Task: estimate the r2SCAN+rVV10 result for the reaction C3H9OSi* + H* → C3H10OSi at a full inhibitor layer of hexamethyldisilazane (bound by SiMe3(NHSiMe3) + H* → SiC3H9* + SiC3H11N; 2.5 per nm²) on amorphous HfO2 with 6.7 OH/nm² (1.19 nm² cell) (remark: one patch of a glass that a learned potential made).
Answer: H-O distance at the transition state (a bond that the reaction forms) 1.11 Å, O-H distance at the transition state (a bond that the reaction breaks) 1.35 Å, O-Hf distance at the transition state (a bond that the reaction breaks) 2.19 Å, lower bound on the transition state's imaginary frequency 369 cm-1 and zero-point correction to the activation barrier -0.09 eV

Q: What does r2SCAN+rVV10 give for the reaction O-H* + Hf(MeCp)2Me(OMe) → O-Hf(MeCp)2Me* + MeOH (Hf(MeCp)2Me(OMe) = methoxo(methyl)bis(methylcyclopentadienyl)hafnium) on native copper oxide modeled as Cu2O(100) with 5.6 bridging OH nm⁻² (1.43 nm² cell)?
A: The H-O distance at the transition state (a bond that the reaction forms) is 1.17 Å, the Hf-O distance at the transition state (a bond that the reaction forms) is 2.28 Å, the O-H distance at the transition state (a bond that the reaction breaks) is 1.24 Å, the Hf-O distance at the transition state (a bond that the reaction breaks) is 2.20 Å, the lower bound on the transition state's imaginary frequency is 724 cm-1 and the zero-point correction to the transition-state energy (relative to the separated reactants) is -0.03 eV.

Q: What does r2SCAN+rVV10 give for the reaction C2H5O* + H2 → EtOH + H* at a full inhibitor layer of ethanol (bound by EtOH → C2H5O* + ½ H2; 6.7 per nm²) on clean (100) surface of TiN (1.78 nm² cell)?
A: The H-O distance at the transition state (a bond that the reaction forms) is 1.23 Å, the H-H distance at the transition state (a bond that the reaction breaks) is 1.01 Å and the lower bound on the transition state's imaginary frequency is 836 cm-1.

Task: estimate the r2SCAN+rVV10 result for the reaction MoO2Cl* + H2 → MoHOCl(OH)* on amorphous WO3 with 4.1 OH per nm² (a model of tungsten's native oxide), carrying the product of O-H* + MoO2Cl2 → O-MoO2Cl* + HCl (1.46 nm² cell) (remark: one patch of a glass that a learned potential made; the precursor's own reaction is doubtful).
Answer: H-O distance at the transition state (a bond that the reaction forms) 1.24 Å, Mo-H distance at the transition state (a bond that the reaction forms) 1.86 Å, H-H distance at the transition state (a bond that the reaction breaks) 1.07 Å and lower bound on the transition state's imaginary frequency 1516 cm-1